Simulation summary

Ti$_6$Al$_2$O (P$\bar{3}$m1) / DFT (r2SCAN) (remark: metallic, and in good metals electrons carry most of the heat) / bulk/shear modulus ratio: 3.27 / speed of longitudinal sound waves: 6.69 km/s / transverse speed of sound: 3.12 km/s / mean acoustic wave velocity: 3.51 km/s / θ$_D$: 424 K / minimum lattice thermal conductivity κ$_{min}$: 1.2 W/m-K
CuCrGeS4 (Imma) / DFT (r2SCAN) / net magnetic moment μ: 0.00 μB per atom